Computed values

Compound; Case; Method; Remark; ¹⁷O C_Q [MHz]
amorphous InGaZnO4 of low density (5.53 g/cm³); O atom (bonded to 3 In and 1 Zn at 2.00 to 2.49 Å), defect-free, quenched sample 1; r²SCAN with semicore states; "such values missed their lab check; a learned potential made the glass"; -2.48